{"formula": "C2H4 on an amorphous SiO2 surface with an Si-CH3 density of 4.1 nm⁻²", "case": "coverage 0.69 per nm², intact", "xc": "r2SCAN+rVV10", "remark": "not checked against measurements; one small patch, and a learned potential made the glass; at best metastable, as a reacted form is lower in r2SCAN+rVV10", "binding energy to the surface (negative if bound) [eV]": -0.32}